{"compound": "InGaP₂O₈", "space_group": "C2", "method": "HSE06 hybrid DFT", "theoretical direct band gap [eV]": 5.722}
{"compound": "NaLiSrBr4", "space_group": "Cm", "system": "at 3 GPa", "method": "HSE06 hybrid DFT", "d_max from Na to its first coordination shell [angstrom]": 2.839, "change in cell volume [%]": -15.98}
{"compound": "Zn₄SeS₂Te", "space_group": "Pmm2", "method": "DFT-LDA", "V/N [A^3/atom]": 21.1}
{"compound": "Cs₂MoOF₅", "space_group": "I4mm", "system": "-2.4% (001) biaxial strain", "method": "DFT (PBEsol)", "V/N [A^3/atom]": 20.4}